Computed values

Ga-Zn-O in the amorphous phase (Ga:Zn at. ratio 1:2), O atom (neighbours Zn at 1.92 Å (which has 4 O), Zn at 1.96 Å (5 O), Zn at 1.97 Å (4 O), Ga at 2.21 Å (4 O); 2.95 Å from the defect) at an O vacancy (charge +1; the missing O was bonded to 1 Ga and 2 Zn; nearest metals Ga at 1.7 Å, Zn at 1.9 Å, Zn at 2.3 Å, Ga at 3.0 Å and Ga at 3.5 Å) / DFT-r2SCAN (remark: a learned potential made the glass; this form is never the stable one in HSE06) / spin-up minus spin-down s-electron count in the atomic PAW sphere: 0.006 electrons / p-electron spin moment of the atom within its PAW sphere: 0.055 electrons
a-InGaZnO (In:Ga:Zn = 1:3:2), Zn atom (neighbours O at 1.92, 1.94, 1.95 and 2.08 Å; nearest metal Zn at 2.80 Å; 2.45 Å from the defect) at interstitial H (charge 0; as H on metal; nearest metals Zn at 1.9 Å, Zn at 2.5 Å, Ga at 2.5 Å, Zn at 2.7 Å and Ga at 3.0 Å) / HSE06 on r²SCAN geometries (remark: a learned potential made the glass; the structure isn't a minimum in HSE06; this form is never the stable one in HSE06) / spin-up minus spin-down s-electron count in the atomic PAW sphere: -0.003 electrons / p-electron spin moment of the atom within its PAW sphere: -0.003 electrons / d contribution to the atomic spin moment inside the PAW sphere: 0.002 electrons
a-InGaZnO (In:Ga:Zn = 1:3:6), O atom (neighbours Ga at 1.82 Å (which has 3 O), Ga at 2.01 Å (5 O), In at 2.28 Å (6 O), Zn at 2.28 Å (4 O); 5.49 Å from the defect) at an O vacancy (charge +1; the missing O was bonded to 1 Ga and 3 Zn; nearest metals Zn at 2.1 Å, Zn at 2.2 Å, Zn at 2.5 Å, Ga at 2.5 Å and Ga at 3.1 Å) / LAK on r²SCAN geometries (remark: a learned potential made the glass; this form is never the stable one in HSE06) / spin-up minus spin-down s-electron count in the atomic PAW sphere: 0.003 electrons / p-electron spin moment of the atom within its PAW sphere: 0.062 electrons
a-InGaZnO (In:Ga:Zn = 1:1:2), Zn atom (neighbours O at 1.90, 1.99, 2.02 and 2.31 Å; nearest metal Zn at 2.87 Å; 2.35 Å from the defect) at interstitial H (charge 0; as H on metal; nearest metals Zn at 1.7 Å, In at 2.2 Å, Zn at 2.4 Å, Zn at 2.6 Å and Zn at 3.2 Å) / LAK on r²SCAN geometries (remark: a learned potential made the glass; the structure isn't a minimum in HSE06; this form is never the stable one in HSE06) / spin-up minus spin-down s-electron count in the atomic PAW sphere: -0.002 electrons / p-electron spin moment of the atom within its PAW sphere: -0.002 electrons / d contribution to the atomic spin moment inside the PAW sphere: 0.005 electrons
a-InGaZnO4 (low density, 4.75 g/cc), H atom (no metal; nearest O at 2.59 and 3.43 Å; H at 0.747 Å) at an O vacancy holding two H (charge +1; as H2; the missing O was bonded to 1 Ga and 2 Zn; nearest metals Ga at 1.8 Å, Zn at 2.6 Å, Zn at 2.8 Å, In at 3.1 Å and Ga at 3.7 Å) / LAK on r²SCAN geometries (remark: a learned potential made the glass; the structure isn't a minimum in HSE06; this form is never the stable one in HSE06) / spin-up minus spin-down s-electron count in the atomic PAW sphere: 0.001 electrons
amorphous In-Zn oxide (In:Zn = 1:5), Zn atom (neighbours O at 2.01, 2.02, 2.04, 2.10 and 2.21 Å; nearest metal Zn at 2.89 Å; 2.58 Å from the defect) at interstitial H (charge 0; as H on metal; nearest metals Zn at 1.7 Å, Zn at 2.2 Å, Zn at 2.6 Å, In at 2.6 Å and Zn at 2.6 Å) / HSE06 on r²SCAN geometries (remark: a learned potential made the glass; this form is never the stable one in HSE06) / spin-up minus spin-down s-electron count in the atomic PAW sphere: -0.002 electrons / p-electron spin moment of the atom within its PAW sphere: -0.002 electrons / d contribution to the atomic spin moment inside the PAW sphere: 0.000 electrons
In-Ga-O in the amorphous phase (In:Ga at. ratio 1:1), In atom (neighbours O at 2.07, 2.15, 2.16, 2.19 and 2.30 Å; nearest metal Ga at 3.08 Å; 4.47 Å from the defect) at interstitial H (charge 0; as H on metal; nearest metals Ga at 1.9 Å, Ga at 2.5 Å, In at 2.7 Å, Ga at 2.7 Å and In at 2.7 Å) / HSE06 on r²SCAN geometries (remark: a learned potential made the glass; this form is never the stable one in HSE06) / spin-up minus spin-down s-electron count in the atomic PAW sphere: 0.003 electrons / p-electron spin moment of the atom within its PAW sphere: 0.003 electrons / d contribution to the atomic spin moment inside the PAW sphere: 0.001 electrons
amorphous Ga-Zn oxide (Ga:Zn = 5:1), Ga atom (neighbours O at 1.78, 1.85, 1.85 and 1.88 Å; nearest metal Zn at 2.99 Å; 3.89 Å from the defect) at an O vacancy (charge +1; the missing O was bonded to 3 Ga; nearest metals Ga at 1.6 Å, Ga at 2.0 Å, Ga at 2.1 Å, Zn at 3.1 Å and Ga at 3.1 Å) / HSE06 on r²SCAN geometries (remark: a learned potential made the glass; this form is never the stable one in HSE06) / spin-up minus spin-down s-electron count in the atomic PAW sphere: 0.002 electrons / p-electron spin moment of the atom within its PAW sphere: 0.002 electrons / d contribution to the atomic spin moment inside the PAW sphere: 0.001 electrons
In-Zn-O in the amorphous phase (In:Zn at. ratio 1:1), O atom (neighbours Zn at 1.99 Å (which has 4 O), Zn at 2.01 Å (4 O), Zn at 2.02 Å (3 O), In at 2.16 Å (6 O); 2.89 Å from the defect) at an O vacancy (charge +1; the missing O was bonded to 1 In and 2 Zn; nearest metals Zn at 1.7 Å, Zn at 1.9 Å, In at 2.4 Å, In at 3.4 Å and Zn at 3.6 Å) / DFT-r2SCAN (remark: a learned potential made the glass; it may ionize in a larger cell; this form is never the stable one in HSE06) / spin-up minus spin-down s-electron count in the atomic PAW sphere: 0.003 electrons / p-electron spin moment of the atom within its PAW sphere: 0.030 electrons
a-InGaZnO (In:Ga:Zn = 4:2:3), O atom (neighbours In at 2.11 Å (which has 5 O), In at 2.11 Å (6 O), In at 2.14 Å (4 O); 2.98 Å from the defect) at an O vacancy (charge +1; the missing O was bonded to 3 In; nearest metals In at 1.9 Å, In at 2.2 Å, In at 2.3 Å, Ga at 3.0 Å and Zn at 3.1 Å) / HSE06 on r²SCAN geometries (remark: a learned potential made the glass; it may ionize in a larger cell; this form is never the stable one in HSE06) / spin-up minus spin-down s-electron count in the atomic PAW sphere: 0.007 electrons / p-electron spin moment of the atom within its PAW sphere: 0.048 electrons
In-Ga-O in the amorphous phase (In:Ga at. ratio 1:5), Ga atom (neighbours O at 1.84, 1.86, 1.86 and 1.90 Å; nearest metal Ga at 3.04 Å; 5.3 Å from the defect) at an O vacancy holding one H (charge 0; as H on metal; the missing O was bonded to 3 Ga; nearest metals Ga at 1.8 Å, Ga at 1.8 Å, Ga at 2.4 Å, Ga at 3.4 Å and Ga at 3.5 Å) / HSE06 on r²SCAN geometries (remark: a learned potential made the glass; this form is never the stable one in HSE06) / spin-up minus spin-down s-electron count in the atomic PAW sphere: 0.005 electrons / p-electron spin moment of the atom within its PAW sphere: 0.006 electrons / d contribution to the atomic spin moment inside the PAW sphere: 0.001 electrons
Ga-Zn-O in the amorphous phase (Ga:Zn at. ratio 1:5), Zn atom (neighbours O at 1.87, 1.95, 1.96 and 2.01 Å; nearest metal Zn at 2.88 Å; 2.41 Å from the defect) at an O vacancy (charge +1; the missing O was bonded to 4 Zn; nearest metals Zn at 1.8 Å, Zn at 1.9 Å, Zn at 2.4 Å, Zn at 3.0 Å and Zn at 3.1 Å) / DFT-r2SCAN (remark: a learned potential made the glass; this form is never the stable one in HSE06) / spin-up minus spin-down s-electron count in the atomic PAW sphere: -0.002 electrons / p-electron spin moment of the atom within its PAW sphere: -0.002 electrons / d contribution to the atomic spin moment inside the PAW sphere: 0.005 electrons
In-Ga-O in the amorphous phase (In:Ga at. ratio 1:2), O atom (neighbours Ga at 1.87 Å (which has 3 O), In at 2.17 Å (6 O), In at 2.21 Å (6 O); 2.49 Å from the defect) at an O vacancy (charge +1; the missing O was bonded to 1 In and 2 Ga; nearest metals Ga at 1.8 Å, Ga at 2.0 Å, In at 2.3 Å, In at 3.3 Å and Ga at 3.5 Å) / DFT-r2SCAN (remark: a learned potential made the glass; it may ionize in a larger cell; this form is never the stable one in HSE06) / spin-up minus spin-down s-electron count in the atomic PAW sphere: 0.010 electrons / p-electron spin moment of the atom within its PAW sphere: 0.067 electrons
amorphous Ga2O3 (a-Ga2O3), O atom (neighbours Ga at 1.84 Å (which has 4 O), Ga at 1.92 Å (5 O), Ga at 1.93 Å (3 O); 2.7 Å from the defect) at an O vacancy (charge +1; the missing O was bonded to 3 Ga; nearest metals Ga at 1.9 Å, Ga at 2.3 Å, Ga at 2.5 Å, Ga at 2.7 Å and Ga at 2.9 Å) / LAK on r²SCAN geometries (remark: a learned potential made the glass; the structure isn't a minimum in HSE06; this form is never the stable one in HSE06) / spin-up minus spin-down s-electron count in the atomic PAW sphere: 0.013 electrons / p-electron spin moment of the atom within its PAW sphere: 0.055 electrons
In-Zn-O in the amorphous phase (In:Zn at. ratio 2:1), In atom (neighbours O at 2.04, 2.10, 2.12, 2.21 and 2.24 Å; nearest metal In at 3.21 Å; 3.35 Å from the defect) at an O vacancy holding two H (charge +1; as two H on metals; the missing O was bonded to 3 In and 1 Zn; nearest metals In at 2.2 Å, In at 2.2 Å, In at 2.5 Å, Zn at 2.6 Å and In at 3.3 Å) / HSE06 on r²SCAN geometries (remark: a learned potential made the glass; the structure isn't a minimum in HSE06; this form is never the stable one in HSE06) / spin-up minus spin-down s-electron count in the atomic PAW sphere: 0.000 electrons / p-electron spin moment of the atom within its PAW sphere: 0.003 electrons / d contribution to the atomic spin moment inside the PAW sphere: 0.002 electrons
a-InGaZnO (In:Ga:Zn = 3:1:1), In atom (neighbours O at 2.11, 2.16, 2.17, 2.17, 2.22 and 2.35 Å; nearest metal Zn at 2.95 Å; 3.39 Å from the defect) at an O vacancy holding one H (charge 0; as H on metal; the missing O was bonded to 3 In and 1 Ga; nearest metals Ga at 1.6 Å, In at 2.3 Å, In at 2.5 Å, In at 3.6 Å and Ga at 3.8 Å) / LAK on r²SCAN geometries (remark: a learned potential made the glass; it may ionize in a larger cell; this form is never the stable one in HSE06) / spin-up minus spin-down s-electron count in the atomic PAW sphere: 0.003 electrons / p-electron spin moment of the atom within its PAW sphere: 0.004 electrons / d contribution to the atomic spin moment inside the PAW sphere: 0.001 electrons
amorphous In-Ga-Zn oxide (In:Ga:Zn = 1:2:1), O atom (neighbours Ga at 1.86 Å (which has 3 O), Ga at 1.95 Å (4 O), In at 2.16 Å (5 O); 1.93 Å from the defect) at an O vacancy holding one H (charge 0; as H on metal; the missing O was bonded to 1 In, 1 Ga and 1 Zn; nearest metals In at 2.0 Å, Zn at 2.1 Å, Ga at 2.5 Å, Ga at 3.2 Å and Zn at 3.5 Å) / LAK on r²SCAN geometries (remark: a learned potential made the glass; this form is never the stable one in HSE06) / spin-up minus spin-down s-electron count in the atomic PAW sphere: 0.004 electrons / p-electron spin moment of the atom within its PAW sphere: 0.070 electrons
a-InGaZnO (In:Ga:Zn = 2:1:2), In atom (neighbours O at 2.05, 2.07, 2.16 and 2.23 Å; nearest metal Zn at 2.98 Å; 2.13 Å from the defect) with the most spin in its sphere at an O vacancy (charge +1; the missing O was bonded to 1 In, 1 Ga and 1 Zn; nearest metals In at 2.1 Å, Zn at 2.2 Å, Ga at 2.5 Å, Zn at 3.4 Å and Zn at 3.5 Å) / DFT-r2SCAN (remark: a learned potential made the glass; it may ionize in a larger cell; this form is never the stable one in HSE06) / spin-up minus spin-down s-electron count in the atomic PAW sphere: 0.095 electrons / p-electron spin moment of the atom within its PAW sphere: 0.075 electrons / d contribution to the atomic spin moment inside the PAW sphere: 0.005 electrons
In-Ga-O in the amorphous phase (In:Ga at. ratio 3:1), In atom (neighbours O at 2.04, 2.04, 2.06 and 2.20 Å; nearest metal Ga at 3.20 Å; 2.06 Å from the defect) at an O vacancy (charge +1; the missing O was bonded to 3 In and 1 Ga; nearest metals Ga at 1.9 Å, In at 2.1 Å, In at 2.4 Å, In at 2.5 Å and In at 3.7 Å) / DFT-r2SCAN (remark: a learned potential made the glass; this form is never the stable one in HSE06) / spin-up minus spin-down s-electron count in the atomic PAW sphere: 0.014 electrons / p-electron spin moment of the atom within its PAW sphere: 0.020 electrons / d contribution to the atomic spin moment inside the PAW sphere: 0.012 electrons
a-InGaZnO (In:Ga:Zn = 3:1:2), O atom (neighbours Zn at 2.04 Å (which has 5 O), In at 2.06 Å (4 O), In at 2.09 Å (6 O); 2.65 Å from the defect) at an O vacancy (charge +1; the missing O was bonded to 1 In, 1 Ga and 2 Zn; nearest metals Ga at 1.8 Å, In at 2.0 Å, Zn at 2.6 Å, Zn at 2.8 Å and Zn at 2.9 Å) / HSE06 on r²SCAN geometries (remark: a learned potential made the glass; the structure isn't a minimum in HSE06; this form is never the stable one in HSE06) / spin-up minus spin-down s-electron count in the atomic PAW sphere: 0.008 electrons / p-electron spin moment of the atom within its PAW sphere: 0.107 electrons
In-Zn-O in the amorphous phase (In:Zn at. ratio 1:2), In atom (neighbours O at 2.14, 2.16, 2.17, 2.18, 2.22 and 2.28 Å; nearest metal Zn at 3.12 Å; 5.46 Å from the defect) at an O vacancy holding one H (charge 0; as H on metal; the missing O was bonded to 1 In and 3 Zn; nearest metals Zn at 2.0 Å, Zn at 2.2 Å, Zn at 2.3 Å, In at 2.4 Å and Zn at 2.7 Å) / HSE06 on r²SCAN geometries (remark: a learned potential made the glass; it may ionize in a larger cell; this form is never the stable one in HSE06) / spin-up minus spin-down s-electron count in the atomic PAW sphere: 0.001 electrons / p-electron spin moment of the atom within its PAW sphere: 0.000 electrons / d contribution to the atomic spin moment inside the PAW sphere: 0.000 electrons
amorphous In-Ga-Zn oxide (In:Ga:Zn = 4:1:1), In atom (neighbours O at 2.07, 2.08, 2.15 and 2.18 Å; nearest metal In at 3.16 Å; 1.89 Å from the defect) with the most spin in its sphere at an O vacancy holding one H (charge 0; as H on metal; the missing O was bonded to 3 In and 1 Ga; nearest metals In at 1.8 Å, In at 1.9 Å, In at 2.5 Å, In at 3.3 Å and In at 3.4 Å) / HSE06 on r²SCAN geometries (remark: a learned potential made the glass; it may ionize in a larger cell; this form is never the stable one in HSE06) / spin-up minus spin-down s-electron count in the atomic PAW sphere: 0.066 electrons / p-electron spin moment of the atom within its PAW sphere: 0.049 electrons / d contribution to the atomic spin moment inside the PAW sphere: 0.012 electrons
Ga-Zn-O in the amorphous phase (Ga:Zn at. ratio 1:1), Ga atom (neighbours O at 1.84, 1.86 and 1.91 Å; H at 1.61 Å; nearest metal Ga at 2.86 Å; 1.55 Å from the defect) at an O vacancy holding one H (charge 0; as H on metal; the missing O was bonded to 2 Ga and 1 Zn; nearest metals Ga at 1.6 Å, Ga at 2.0 Å, Zn at 2.2 Å, Ga at 3.3 Å and Ga at 3.5 Å) / DFT-r2SCAN (remark: a learned potential made the glass; it may ionize in a larger cell; this form is never the stable one in HSE06) / spin-up minus spin-down s-electron count in the atomic PAW sphere: -0.006 electrons / p-electron spin moment of the atom within its PAW sphere: -0.001 electrons / d contribution to the atomic spin moment inside the PAW sphere: 0.013 electrons
In-Ga-O in the amorphous phase (In:Ga at. ratio 2:1), O atom (neighbours Ga at 1.81 Å (which has 3 O), Ga at 2.08 Å (5 O), In at 2.28 Å (6 O), In at 2.62 Å (6 O); 2.88 Å from the defect) at an O vacancy (charge +1; the missing O was bonded to 2 In and 1 Ga; nearest metals Ga at 1.8 Å, In at 2.2 Å, In at 2.6 Å, In at 3.2 Å and In at 3.4 Å) / HSE06 on r²SCAN geometries (remark: a learned potential made the glass; it may ionize in a larger cell; this form is never the stable one in HSE06) / spin-up minus spin-down s-electron count in the atomic PAW sphere: 0.005 electrons / p-electron spin moment of the atom within its PAW sphere: 0.049 electrons